## gas-phase release of a singly charged iodine cation from IrOI⁺ to form IrO
ωB97M-V//ωB97X-D3(BJ) results
remark: not checked against measurements; includes a large, rough spin-orbit shift; a ground state's spin is unsure; spin-contaminated
reaction energy for dissociation at 0 K: 3.60 eV

## gas-phase reaction Ru(CO)(PF3)⁻ → Ru(CO)⁻ + PF3
ωB97M-V//ωB97X-D3(BJ) results
remark: not checked against measurements
reaction energy for dissociation at 0 K: 2.15 eV

## gas-phase H-loss channel [ZrH2]⁺ → [ZrH]⁺ + H
ωB97M-V//ωB97X-D3(BJ) results
remark: not checked against measurements
reaction energy for dissociation at 0 K: 2.61 eV

## gas-phase dissociation HfPhCl3⁻ → HfPhCl2⁻ + Cl
ωB97M-V//ωB97X-D3(BJ) results
remark: not checked against measurements
reaction energy for dissociation at 0 K: 5.29 eV

## gas-phase release of a singly charged fluorine cation from WFCl4⁺ to form WCl4
ωB97M-V//ωB97X-D3(BJ) results
remark: not checked against measurements
reaction energy for dissociation at 0 K: 12.83 eV

## the gas-phase dissociation TiF(OH)3⁻ → TiF(OH)2 + OH⁻
ωB97M-V//ωB97X-D3(BJ) results
remark: not checked against measurements
reaction energy for dissociation at 0 K: 3.41 eV

## the gas-phase dissociation Ir(MeCp)(CO)⁺ → Ir(MeCp)⁺ + CO
ωB97M-V//ωB97X-D3(BJ) results
remark: not checked against measurements
reaction energy for dissociation at 0 K: 2.31 eV

## gas-phase dissociation Cl2O⁻ (much stretched) → ClO + Cl⁻
ωB97M-V//ωB97X-D3(BJ) results
remark: not checked against measurements
reaction energy for dissociation at 0 K: 0.36 eV

## reaction SbOCl2⁺(g, rearranged) → SbOCl⁺(g) + Cl(g)
ωB97M-V//ωB97X-D3(BJ) results
remark: not checked against measurements
reaction energy for dissociation at 0 K: 2.43 eV

## gas-phase dissociation SiH2MeCl⁺ → SiH2Me + Cl⁺
ωB97M-V//ωB97X-D3(BJ) results
remark: not checked against measurements
reaction energy for dissociation at 0 K: 7.40 eV

## gas-phase dissociation InO(OH)⁺ → InO⁺ (as loosely held pieces) + OH
ωB97M-V//ωB97X-D3(BJ) results
remark: not checked against measurements
reaction energy for dissociation at 0 K: 2.65 eV

## gas-phase release of a singly charged fluorine cation from GeHFCl⁺ to form GeHCl
ωB97M-V//ωB97X-D3(BJ) results
remark: not checked against measurements
reaction energy for dissociation at 0 K: 12.69 eV

## the gas-phase dissociation V(NMe2)⁺ → V⁺ + NMe2
ωB97M-V//ωB97X-D3(BJ) results
remark: not checked against measurements; unsure, as CCSD(T) disagrees
reaction energy for dissociation at 0 K: 3.33 eV

## gas-phase bond cleavage in InH2(PH3)⁻ yielding InH(PH3) + H⁻
ωB97M-V//ωB97X-D3(BJ) results
remark: not checked against measurements
reaction energy for dissociation at 0 K: 2.05 eV

## the gas-phase dissociation AlCl2(OH)⁻ → AlCl2 + OH⁻
ωB97M-V//ωB97X-D3(BJ) results
remark: not checked against measurements
reaction energy for dissociation at 0 K: 4.55 eV

## gas-phase dissociation Ga(OEt)⁺ → Ga + OEt⁺ (rearranged)
ωB97M-V//ωB97X-D3(BJ) results
remark: not checked against measurements
reaction energy for dissociation at 0 K: 1.47 eV

## gas-phase dissociation Mo(EtCp)(CO)2⁺ (rearranged) → Mo(CO)2⁺ + EtCp
ωB97M-V//ωB97X-D3(BJ) results
remark: not checked against measurements; a ground state's spin is unsure
reaction energy for dissociation at 0 K: 4.55 eV

## gas-phase Cl-loss channel [GaClI2]⁺ → [GaI2]⁺ + Cl
ωB97M-V//ωB97X-D3(BJ) results
remark: not checked against measurements
reaction energy for dissociation at 0 K: 1.77 eV

## gas-phase F-loss channel [IrO2F2]⁺ → [IrO2F]⁺ + F
ωB97M-V//ωB97X-D3(BJ) results
remark: not checked against measurements
reaction energy for dissociation at 0 K: 2.13 eV

## the gas-phase dissociation HfCpH2⁻ → HfH2⁻ + Cp
ωB97M-V//ωB97X-D3(BJ) results
remark: not checked against measurements; a ground state's spin is unsure
reaction energy for dissociation at 0 K: 4.59 eV

## gas-phase dissociation CuCl(py)⁻ → Cu(py)⁻ (as loosely held pieces) + Cl, py: pyridine
ωB97M-V//ωB97X-D3(BJ) results
remark: not checked against measurements
reaction energy for dissociation at 0 K: 5.03 eV

## the gas-phase dissociation GeCl3(OCH2CF3)⁻ → GeCl3 + OCH2CF3⁻
ωB97M-V//ωB97X-D3(BJ) results
remark: not checked against measurements
reaction energy for dissociation at 0 K: 3.14 eV

## the gas-phase dissociation InCl2(OH2)⁻ → InCl(OH2) + Cl⁻
ωB97M-V//ωB97X-D3(BJ) results
remark: not checked against measurements
reaction energy for dissociation at 0 K: 1.72 eV

## the gas-phase dissociation Ni(NMe2)⁺ → Ni + NMe2⁺
ωB97M-V//ωB97X-D3(BJ) results
remark: not checked against measurements; the double hybrid and the other functionals disagree; a ground state's spin is unsure; the ion is taken intact, though it has a lower isomer
reaction energy for dissociation at 0 K: 4.36 eV